Formula, Symmetry, System, Theory, CBM effective mass [m0]
O8 S2 Si1, Pnnm, -, "HSE06 with spin-orbit coupling where it matters, over all directions", 0.47
TlGa2(BO3)3, P-62c, -, r²SCAN+rVV10, 0.74
Ag3 Bi1 F6, P2₁/c, -, r²SCAN+rVV10, 2.16
Ga1 I3 V1, Cmcm, -, r²SCAN+rVV10, 1.74
ordered Ga₁.₅Al₀.₅O₃, P2₁/m, carriers: electrons, "HSE06 with spin-orbit coupling where it matters, over all directions", 0.32
As1 In1 O4, C2/m, -, r²SCAN+rVV10, 0.28